{"compound": "La2Pd3Si", "space_group": "Fmmm, No. 69", "method": "DFT (r2SCAN)", "σ_abs/V for a small spherical nanoparticle in water at λ = 400–700 nm [μm²/μm³]": 20, "σ_abs/V for a small spherical nanoparticle in water at λ = 700–1350 nm [μm²/μm³]": 5.8}